AgGaSeSO$_8$ in Cm | SCAN | computed band-gap energy 2.2 eV
SrAu$_2$GeO$_4$ in I222, -1% [010] uniaxial strain | DFT-PBEsol | computed band-gap energy 0.1 eV
WC-type NbN in P-6m2, at 1.5 GPa | WC | computed band-gap energy 0.0 eV [lab value: NbN (δ, cubic, Fm-3m) at ambient pressure: band gap 0 eV (a metal, no gap)]
Cs$_4$Mg$_2$Cd$_2$Sb$_3$As in Fmm2, at 1.5 GPa | PBE0-1/3 | computed band-gap energy 2.0 eV
CoRuP$_2$ in P2$_1$/m, +0.5% [010] uniaxial strain | DFT-PBEsol | computed band-gap energy 0.0 eV
MgPbSSe in R3m, +1.2% [0001] uniaxial strain | DFT-PBEsol | computed band-gap energy 0.6 eV
BaSrSTe in R3m | DD-r2SCANH+SOC | computed band-gap energy 2.7 eV
C$_8$H$_6$N$_2$O$_2$Te$_4$ in P$\bar{1}$, ε$_{biax}$ = -1.5% in the (010) plane | HSEsol | computed band-gap energy 0.0 eV
Mg$_2$Zn$_3$O$_5$ in Imm2, ε$_{biax}$ = -4.5% in the (001) plane | revTPSS | computed band-gap energy 1.5 eV [lab value: Zn0.6Mg0.4O (alloy, wurtzite, P63mc): optical gap 4.35 eV (film, 298 K, approximate, excitonic absorption edge, barrier layers, optical transmittance)]
Ru$_4$IrRhSi$_2$ in P$\bar{4}$m2 | DFT-HSE06 | computed band-gap energy 0.0 eV
AuBiTe in C2/c | AM05 (remark: doubtful: the gap is so narrow that the bands may be crossed or inverted) | computed band-gap energy 0.0 eV
Na$_2$AuCoO$_4$ in Pm, at 6 GPa | DFT-HSE06 | computed band-gap energy 3.4 eV
CaZnTeSO$_8$ in P3m1 | DFT-HSE06 | computed band-gap energy 4.2 eV
Pb$_2$ZrSnO$_6$ in P4/mmm | GW (G0W0 from HSE06) | computed band-gap energy 3.4 eV
LiSr$_2$AgP$_2$ in Pmmn | TASK | computed band-gap energy 1.6 eV
PbCd$_3$S$_3$Se in R3m, at 4 GPa | DFT-HSE06 | computed band-gap energy 2.0 eV
Zn$_2$CdPb$_4$STe$_6$ in Cm | SOGGA11-X | computed band-gap energy 2.6 eV
BaPbAl$_4$Se$_4$Te$_4$ in C222 | HSE12 | computed band-gap energy 2.8 eV
YSc$_4$GaN$_6$ in P2/m, +4.5% [100] uniaxial strain, lateral dimensions fixed | DFT-r2SCAN | computed band-gap energy 0.7 eV
Ti8NiCd3 in P4/mmm | r2SCAN+rVV10 | computed band-gap energy 0.0 eV
IrCo$_2$PdSi$_4$ in Pmmm | DFT-r2SCAN | computed band-gap energy 0.0 eV
IrRh$_2$Fe$_3$Co$_2$ in Fmmm | DFT (LDA) | computed band-gap energy 0.0 eV
MnFe$_6$Ge in P$\bar{6}$m2 | DFT-HSE06 | computed band-gap energy 0.0 eV
U$_2$Co$_3$Si in P6$_3$/mmc, ε$_{biax}$ = +1.2% in the (0001) plane | DFT-PBEsol | computed band-gap energy 0.0 eV
BaAgN in C2/c, +2.4% [010] uniaxial strain | WC | computed band-gap energy 0.5 eV
In3GaPAs3 in P3m1, +1.5% biaxial strain in the (0001) plane, other dimensions held | PBE0 | computed band-gap energy 1.0 eV
Ag$_4$Au$_5$Zn in P2/m, -0.5% [100] uniaxial strain | HSE03+SOC | computed band-gap energy 0.0 eV
BaCaSnBiO$_6$ in F$\bar{4}$3m, at 6 GPa | OFR2 | computed band-gap energy 0.0 eV
Mg$_2$Pd$_5$Ag$_3$Au$_2$ in Cm, at 7.5 GPa | DFT-HSE06 | computed band-gap energy 0.0 eV
Hf$_2$TiSiC$_4$ in P3m1, P3m1 ordering, 10% unlike pairs | GW (G0W0 from HSE06) | computed band-gap energy 1.4 eV
SnGe$_2$S$_4$Te$_2$ in Cm, in the Ti$_2$SnS$_4$Te$_2$ lattice | DFT (LDA) | computed band-gap energy 0.0 eV
BaIrO$_2$ in Cmcm, ε$_{biax}$ = +2% in the (010) plane | r2SCAN+SOC | computed band-gap energy 0.0 eV